Simulation summary

Cs$_3$HTe$_2$ (P2$_1$/c), (012) slab by r2SCAN+rVV10 => surface formation energy 0.25 J m⁻²
Er$_3$GaS$_6$ (Pnnm), (100) slab by DFT-r2SCAN => surface formation energy 0.76 J m⁻²
YZrRu$_2$ (P4/mmm), (110) slab by DFT-r2SCAN => surface formation energy 1.98 J m⁻²
Bi$_4$GeTe$_7$ (P$\bar{3}$m1), (10$\bar{1}$4) slab by r2SCAN+rVV10 => surface formation energy 0.41 J m⁻²
MnB4 (Pnnm), (101) surface, no spin by DFT-r2SCAN => surface formation energy 1.81 J m⁻²
Ta$_{11}$VN$_{12}$ (R32), (10$\bar{1}$0) slab by DFT-r2SCAN => surface formation energy 3.35 J m⁻²
CaPtGe (Pnma), (210) slab by DFT-PBEsol => surface formation energy 1.08 J m⁻²
TcFe$_{12}$ (R$\bar{3}$), (41$\bar{5}$0) slab by DFT-r2SCAN => surface formation energy 2.59 J m⁻²
SrSc$_2$O (R$\bar{3}$m), (01$\bar{1}$5) slab by DFT-r2SCAN (remark: perhaps lowered by a distortion) => surface formation energy 0.51 J m⁻²
Mo3Ni2N (P4132), (221) surface, no spin by DFT-r2SCAN => surface formation energy 2.84 J m⁻²
La3Ni3Zn (Cmcm), (021) surface, no spin by DFT-r2SCAN => surface formation energy 0.86 J m⁻²
TlSe-type TlInTe$_2$, (100) slab by r2SCAN+rVV10 => surface formation energy 0.31 J m⁻²
Zr$_2$NiAl$_3$ (R$\bar{3}$m), (12$\bar{3}$2) slab by r2SCAN+rVV10 => surface formation energy 2.25 J m⁻²
NdAg6Zn6 (Immm), (010) surface by DFT-r2SCAN => surface formation energy 1.03 J m⁻²
Fe$_2$Ga$_3$ (I4/mmm), (001) slab by DFT-r2SCAN => surface formation energy 1.05 J m⁻²
Ca$_4$Sb$_2$Te (I$\bar{4}$2d), (112) slab by DFT-r2SCAN => surface formation energy 0.66 J m⁻²